First-principles data

Calculations on the Al_Zr substitution in the TiN(001)/amorphous ZrO2/TiN(001) sandwich containing 5.2 extra O per nm² (distance to the outermost electrode plane 2.5 Å, interface 1, neighbours: 1 N, 6 O, sheet density 8.6×10¹³ cm⁻²) with GGA-PBEsol (remark: one site in one model; includes a wider rearrangement of the stack; only its sign was checked against measurements) yield a ΔΦ_B,n (> 0 when the effective work function increases) of 0.16 eV.
With r²SCAN, we obtain for interstitial Cl in an amorphous HfO2/amorphous SiO2 stack between TiN(001) electrodes with 1.7 extra O per nm² (2.3 Å from the electrode's outer plane at interface 1 (with the amorphous HfO2), 8.6×10¹³ per cm²) (remark: one site in one model; the defect moves or rebonds away from this site; includes a wider rearrangement of the stack; only its sign was checked against measurements) a ΔΦ_B,n (> 0 when the effective work function increases) of 0.48 eV.
With r²SCAN, we obtain for F interstitial in a stack of monoclinic HfO2(001) between two TiN(111) electrodes (1.3 Å from the terminating plane of the electrode at interface 1, density per area 6.3×10¹³ cm⁻²) (remark: one site in one model; only its sign was checked against measurements) a ΔΦ_B,n (> 0 when the effective work function increases) of -0.07 eV.